Q: What does r2SCAN on HSE06 geometries give for Cr on the Ga site (CrGa) in gallium monoarsenide (net charge -1, S = 2 spin state, roughly Cs-symmetric)?
A: The net spin on all the As atoms is -0.06 electrons, the net spin on all the Cr atoms is 3.85 electrons and the net spin on all the Ga atoms is 0.21 electrons.

Task: estimate the rev-vdW-DF2 result for the band of the O-H stretch of weakly hydrogen-bonded OH bonded to Ga (one mode per cell) at the reacting site before the step O-H* + Si(OEt)4 → O-Si(OEt)3* + EtOH on a-InGaZnO₄ (6.9 OH/nm²) (in-plane cell area of 1.2 nm²) (remark: not checked against measurements; one small patch, and a learned potential made the glass).
Answer: infrared intensity (per cell, field normal to the surface) 5.6 km/mol

Task: estimate the DFT-r2SCAN result for interstitial Mn diffusion in trimolybdenum silicide (Pm3̄n, No. 223).
Answer: Bader charge of Mn (in the lowest state) -0.37 e, magnetic moment of Mn (in the lowest state) 0 μB, relaxation volume (in the lowest state) 17.3 Å³, shortest Mn-Mo distance (in the lowest state) 2.18 Å and shortest Mn-Si distance (in the lowest state) 2.27 Å

Q: What does DFT-r2SCAN give for the H-N pair (Hᵢ–N_O) in bixbyite diindium trioxide (net magnetization 1 μB (q = +3), 0 μB (q = +2), metastable geometry for q = +3) (remark: it has rearranged away from the named sites; one charge is never the lowest (negative U); the pair isn't bound at some charges; one vibration describes it poorly; one charge would lose its carrier to a band; from an extrapolated curve; such values missed their lab check)?
A: The Huang Rhys factor (charge +3, from the geometry of charge +2) is 35.

Q: What does r2SCAN+rVV10 give for a 4-atom Nb cluster on bare AlN(10-10) (lowest heaped or upright form)?
A: The shortest Nb-Nb distance within the cluster is 2.32 Å, the shortest distance to a surface N atom is 2.07 Å, the net Hirshfeld spin moment on the cluster is 1.6 μB and the adhesion energy against the free cluster frozen in this shape (positive if bound) is 7.56 eV.

Task: estimate the PBEsol on r2SCAN+rVV10 geometries result for the 4-cation-layer brookite TiO₂(111) slab in vacuum (indexed with a = 9.2 Å, b = 5.4 Å, c = 5.1 Å, coverage of 7 H₂O per 74 Å² on each surface) (remark: not checked against measurements; these methods wrongly put other TiO2 phases below rutile).
Answer: energy relative to the bulk rutile (P42/mnm) phase and free H2O at 0 K -197.1 meV per cation and energy of the crystal that it was cut from relative to the bulk rutile (P42/mnm) phase -41.9 meV per cation

Task: estimate the r2SCAN+rVV10 result for a free-standing (001) slab of polar orthorhombic (Pca21) ZrO₂ with 6 cation layers (polar axis ∥ c, 1×2 cell (53 Å²), per cell: 2 OH⁻ added on the (+) face, as many H⁺ on the (−) face, 2 mid-film Zr replaced by Nd, 1 O vacancy) (remark: not checked against measurements).
Answer: mean change on doping in the bond vectors of cation layer 1 (counted from the polarization's positive face) 0.03 Å, mean change on doping in the bond vectors of cation layer 2 (counted from the polarization's positive face) 0.05 Å, mean change on doping in the bond vectors of cation layer 3 (counted from the polarization's positive face) 0.19 Å, mean change on doping in the bond vectors of cation layer 4 (counted from the polarization's positive face) 0.42 Å, mean change on doping in the bond vectors of cation layer 5 (counted from the polarization's positive face) 0.54 Å and mean change on doping in the bond vectors of cation layer 6 (counted from the polarization's positive face) 0.50 Å

Q: What does transition-state theory on HSE06//r2SCAN+rVV10 with r2SCAN+rVV10's prefactor give for a single Au adatom on monolayer MoTe2 (remark: the same calculation in r2SCAN+rVV10 missed its lab check on barriers; only a scale, as the barrier is under 3 kT)?
A: The rate per path of hopping in the easiest direction (400 °C) is 1.4e+11 s⁻¹.

Q: What does r2SCAN+rVV10 give for a single Nb adatom on suspended single-layer 1H-MoS₂ in which one vertical S pair is replaced by O (remark: this method missed its lab check)?
A: The energy relative to the free atom (at the transition state for passing through) is -1.21 eV, the energy relative to bulk Nb (at the transition state for passing through) is 5.55 eV and the energy relative to an adatom on the pristine sheet (at the transition state for passing through) is 1.45 eV.

Task: estimate the r2SCAN+rVV10 result for the reaction O-H* + Ta(NMe2)5 → O-Ta(NMe2)4* + HNMe2 (first ligand exchange) on hydroxylated β-Ga₂O₃ substrate, (010) face, OH site density 5.8 nm^-2 (terminal) and 5.8 nm^-2 (bridging) (A = 1.37 nm² per surface cell) (remark: this method missed its lab check on barriers; other bonds change too).
Answer: reverse barrier (from the adsorbed products) 0.60 eV

Q: What does r2SCAN+rVV10 give for an O atom (in C2H6ClO3Si; bonded to 2 O) of the adsorbed product of the step O-SiMe2Cl* + O3 → O-SiMeCl(OOOMe)* (earlier: SiMe2Cl2 binds at O-H and loses Cl as HCl) on α-cristobalite SiO2(101) with 4.9 single silanols per nm² (coverage 0.61 per nm²) (remark: the product may have lower forms)?
A: The shortest bond length O-O is 1.42 Å, the longest bond length O-O is 1.46 Å and the height above the adsorbate-free surface's top heavy atom is 2.3 Å.

Q: What does DD-PBE0 on HSE06 geometries give for Mg on Hf's site next to Zr on Hf's site in monoclinic HfO2 (P21/c) (charge -1, spin 1/2, about C1 symmetry, nucleus: Zr with 7 O at 1.97 to 2.32 Å, part of the defect, 4.33 Å from the atom with the most spin) (remark: this charge is never the stable one)?
A: The quadrupole coupling eQVzz/h of ⁹¹Zr is -24.5 MHz and the net spin on the atom (in its Voronoi cell) is 0.000 electrons.

Task: estimate the RPBE//r2SCAN+rVV10 result for a neutral N atom on Si's site in chlorine-covered silicon (001) 2×1 surface (A = 2.36 nm² per surface cell) (remark: r2SCAN+rVV10 missed its lab check; includes a rearrangement of the surface; other bonds change too; the dopant has lost some of that site's bonds).
Answer: segregation energy from the ninth atomic layer to the top atomic layer (negative if favourable) -0.61 eV

Task: estimate the DFT-HSE06 result for the Ti-N pair (TiMg–NO) in magnesium monoxide (charge 0, spin 1/2, about C4v symmetry, nucleus: Mg with 5 O at 2.09 to 2.14 Å and 1 N at 2.12 Å, 2.91 Å from the atom with the most spin, mean of 4 alike) (remark: the isotropic part lacks core polarization).
Answer: principal ²⁵Mg hyperfine value (smallest in size) 0.01 MHz, principal ²⁵Mg hyperfine value (middle in size) 0.52 MHz and principal ²⁵Mg hyperfine value (largest in size) 0.59 MHz

Task: estimate the binary-encounter-Bethe (BEB) theory on G0W0 levels//ωB97X-D3(BJ) result for gaseous GaBrI (name: bromoiodogallium) (remark: not checked against measurements).
Answer: electron energy at the peak of the ionization cross section 58 eV

Q: What does LAK on r2SCAN geometries give for an O atom (bonded to 1 In and 3 Zn; to 1 In and 2 Zn without the defect; 2.71 Å from the defect) at interstitial H (charge +1; as a hydroxyl; nearest metals Zn at 2.2 Å, Zn at 2.4 Å, Zn at 2.6 Å, Zn at 2.7 Å and In at 2.8 Å) in a-In-Zn-O (cation ratio In:Zn = 1:5) (remark: such values missed their lab check; a learned potential made the glass)?
A: The quadrupole coupling C_Q of ¹⁷O is 2.34 MHz.

Task: estimate the rev-vdW-DF2 result for Zr on Pt's site in free-standing monolayer 1T-PtSe2 (remark: a lower bound, as the guest's own compounds aren't counted; not checked against measurements).
Answer: formation energy when neutral (Pt-rich, with Zr from hcp Zr) -2.49 eV and formation energy when neutral (Se-rich, with Zr from hcp Zr) -3.37 eV

Task: estimate the r2SCAN+rVV10//rev-vdW-DF2 result for NH2NH adsorbed on Ir(111) precovered with 2.9 PF3 per nm² (1.03 nm² cell) (remark: the same calculation in rev-vdW-DF2 missed its lab check on clean surfaces).
Answer: formation energy (against NH3(g) and H2(g)) 0.34 eV and change in adsorption energy from the clean surface (positive if weaker) 0.07 eV

Task: estimate the LAK on r2SCAN geometries result for an O atom (bonded to 2 In and 1 Ga; 2.71 Å from the defect) at an O vacancy holding two H (charge +2; as one H on metal and a hydroxyl; the missing O was bonded to 4 In; nearest metals In at 2.1 Å, In at 2.3 Å, In at 2.5 Å, In at 2.6 Å and Ga at 3.3 Å) in a-InGaZnO (In:Ga:Zn = 4:1:1) (remark: such values missed their lab check; a learned potential made the glass).
Answer: quadrupole coupling C_Q of ¹⁷O 4.47 MHz

Task: estimate the r2SCAN + transition-state theory result for H interstitial in amorphous In-Mg-O (In:Mg = 5:1) (145-atom model no. 1) (remark: a learned potential made the glass; the activation energy is too high, to judge by measurements on In-Ga-Zn oxides).
Answer: log10 of the defect's diffusivity in cm²/s (charge +1, at 100 °C) -19.8, log10 of the defect's diffusivity in cm²/s (charge +1, at 200 °C) -16.1, log10 of the defect's diffusivity in cm²/s (charge +1, at 300 °C) -13.8 and log10 of the defect's diffusivity in cm²/s (charge +1, at 400 °C) -12.1

Task: estimate the HSE06 on r2SCAN geometries result for a Ga atom (neighbours O at 1.82, 1.83 and 1.85 Å; nearest metal Zn at 2.68 Å; 2.71 Å from the defect) at an O vacancy holding one H (charge 0; as H on metal; the missing O was bonded to 1 Ga and 2 Zn; nearest metals Zn at 1.8 Å, Zn at 2.1 Å, Zn at 2.7 Å, Ga at 2.7 Å and Zn at 2.8 Å) in a-Ga-Zn-O (cation ratio Ga:Zn = 1:5) (remark: a learned potential made the glass; this form is never the stable one in HSE06).
Answer: net s spin on the atom (in its PAW sphere) 0.047 electrons, net p spin on the atom (in its PAW sphere) 0.070 electrons and net d spin on the atom (in its PAW sphere) 0.025 electrons

Q: What does r2SCAN+rVV10 give for the reaction Si-O + HBr → Si-Br + H-O of one molecule with one Si-O bond in amorphous MgSiO3 (at one 1.64 Å bond picked for a low transition state, with the attacked Si bonded to 4 O, and the leaving O to 2 Si and 1 Mg at angles of 124° and 130° to the bond) (remark: this method missed its lab check on reaction energies; a learned potential made the glass; other bonds change too; the search is unsure in glasses with a metal)?
A: The reaction energy (from the free gas and the empty glass, negative if favourable) is 1.80 eV.

Q: What does PBEsol ΔSCF on r2SCAN+rVV10 geometries give for a C atom (bonded to 2 H and 2 C; one of 2 alike) of intact adsorbed BuOH on adsorbate-free Co(0001) (adsorbed at a surface density of 1.19 × 10¹⁴ per cm²) (remark: its lab check passed, but had no case like this; the hole is probably overscreened in this small cell)?
A: The core-level C 1s binding energy (from the Fermi level, calibrated to one measured line) is 284.90 eV.

Task: estimate the DFT-r2SCAN result for the arsenic vacancy (V_As) close to the interface of indium-terminated InAs(001) with HfO₂ (IF 1, upper cation-terminated (001) InAs face against HfO₂, depth 5.0 Å in InAs, NN: 4 In) (remark: one site in one model; one charge is only metastable; the defect moves or rebonds away from this site; not converged with the cell's size; the same calculation in HSE06 missed its lab check).
Answer: transition level above valence band of InAs (-1/-3) 0.86 eV and transition level above valence band of InAs (-2/-3) 0.87 eV